Task: estimate the r2SCAN meta-GGA result for alpha-CaAlF$_{5}$.
Answer: maximum phonon frequency 800 1/cm, maximum longitudinal phonon frequency at the Gamma point 800 1/cm, first moment of the normalized phonon density of states 324 1/cm, Debye temperature θ$_{D}$ from the average phonon frequency 622 K, width of the largest phonon bandgap 0 1/cm and zero-point energy 60.3 meV atom⁻¹

Q: What does PBEsol + SOC give for ZrIrSi (Pnma)?
A: The ω$_{p}$ is 2.7 eV, the root-mean-square Fermi velocity is 0.27 ×10⁶ m/s, the spin-summed Fermi-level DOS is 0.59 per eV per atom, the electron–phonon mass-enhancement parameter λ is 0.56, the transport electron-phonon coupling constant is 0.58 and the energy below which phonons contribute 50% of the transport coupling constant λ$_{tr}$ is 15 meV.

Q: What does r2SCAN meta-GGA give for Ba2Nb15O32 (R-3)?
A: The average phonon frequency of the Ba atoms is 68 1/cm, the average phonon frequency of the Nb atoms is 232 1/cm and the average phonon frequency of the O atoms is 418 1/cm.

Q: What does r2SCAN meta-GGA give for BaCu$_{2}$Ga (R$\bar{3}$m)?
A: The a-axis resistivity at 300 K is 16 μΩ cm and the ρ (I ∥ c) at 300 K is 140 μΩ cm.

Q: What does r2SCAN meta-GGA give for AgIn(SO$_{4}$)$_{2}$ (C2/m)?
A: The formation energy per atom is -1.42 eV/atom.

Task: estimate the r²SCAN+U result for LuWO$_{4}$ (P2/c) (evaluated at temperature T = 300 K).
Answer: a-axis lattice thermal conductivity 7.5 W/(m K), lattice thermal conductivity along the b axis 4.5 W/(m K) and c-axis lattice thermal conductivity 7.7 W/(m K)

Q: What does r²SCAN+U give for Mg$_{14}$CoVO$_{16}$ (Pmmm) (evaluated at temperature T = 300 K)?
A: The 3rd-order/2nd-order force ratio in percent for thermal displacements with classical statistics is 13 and the four-phonon scattering as a percentage of all scattering of heat-carrying phonons is 4.

Task: estimate the r2SCAN meta-GGA result for delta-Al(OH)$_{3}$ (remark: signs depend on the cell's orientation).
Answer: r41 (ionic) 0.22 pm/V, r63 (ionic) -0.35 pm/V and r52 (ionic) 0.16 pm/V

Q: What does r2SCAN meta-GGA give for Sc$_{2}$S$_{3}$ (P$\bar{1}$)?
A: The clamped-ion dielectric permittivity ε(∞) is 7.04, the ε$_{ion}$ is 12.5, the refractive index is 2.65, the optical birefringence is 0.119, the optical reflectivity at photon energies below E$_{g}$ is 0.205 and the electronic polarisability is 17.1 Å³ per formula unit.

Task: estimate the r²SCAN+rVV10 result for CsGdSiS4 (P212121) (at 300 K).
Answer: intragranular κ$_{lat}$ along the a axis (grain size 100 nm) 0.81 W/(m K), single-grain lattice thermal conductivity κ$_{l}$ (b axis, 100 nm grain) 1.3 W/(m K) and single-grain lattice thermal conductivity κ$_{l}$ (c axis, 100 nm grain) 0.41 W/(m K)

Q: What does r2SCAN meta-GGA give for Gd2Zr2O7 (C2/m) (at 600 K)?
A: The phonon thermal conductivity is 2.5 W/(m K), the lattice thermal conductivity κ$_{pure}$ of isotopically pure material is 2.6 W/(m K), the lattice thermal conductivity of a polycrystal with 100 nm grains is 2.1 W/(m K), the thermal diffusivity due to phonons is 1.1 mm²/s, the isochoric heat capacity Cv is 2.31 MJ/(m³ K) and the anharmonic phonon line width in % of frequency (heat-capacity-weighted average) is 7.5.

Q: What does r2SCAN meta-GGA give for La$_{3}$WO$_{6}$Cl$_{3}$ (P6$_{3}$/m)?
A: The one-dimensional rms displacement of La atoms at 298 K is 0.074 Å, the one-dimensional rms displacement of W atoms at 298 K is 0.059 Å, the one-dimensional rms displacement of O atoms at 298 K is 0.082 Å and the one-dimensional rms displacement of Cl atoms at 298 K is 0.096 Å.